First-principles data

harmonic transition-state theory on r2SCAN+rVV10//rev-vdW-DF2 predicts that the reaction Co(tmeda)Cl2* → Co(tmeda)Cl* + Cl* on Co/Si-terminated CoSi(100) precovered with 14.1 Si per nm² (1.56 nm² cell, tmeda: tetramethylethylenediamine) (remark: the same calculation in rev-vdW-DF2 missed its lab check on clean surfaces' barriers; the surface itself rearranges; an adsorbed state may be short-lived; the energy of spin polarization is rev-vdW-DF2's; the slab's lower magnetic state isn't used; may be too fast, as any rise to the separated fragments isn't counted) has a log10(kf/s⁻¹) at 200 °C of 12.4, a log10(kf/s⁻¹) at 300 °C of 12.5 and a log10(kf/s⁻¹) at 400 °C of 12.6. harmonic transition-state theory on rev-vdW-DF2 predicts that the H2O* + Cl* → HCl* + OH* step on the (001) facet of the η2 phase of CuAl with Al/Cu termination, Miller indices referred to axes b < c < a (remark: this method missed its lab check on barriers; a lower minimum lies just before the saddle) has a log10 of the site-normalized forward rate constant in s⁻¹ at unit coverages, 200 °C of 4.6, a log10 of the site-normalized forward rate constant in s⁻¹ at unit coverages, 300 °C of 6.3 and a log10 of the site-normalized forward rate constant in s⁻¹ at unit coverages, 400 °C of 7.5.